AlN (10-10) surface, bare before adsorption, with 8.6 × 10¹⁴ F atoms/cm² adsorbed, periodic surface cell, 0.93 nm² in area | r2SCAN+rVV10 (remark: a rebuilt layer, which a real surface needn't reach; from a provisional projection) | average ICOHP of the F-Al bonds for added F coordinated to 1 Al -7.90 eV | ⟨ICOBI⟩(F–Al), added F, CN_Al = 1 0.66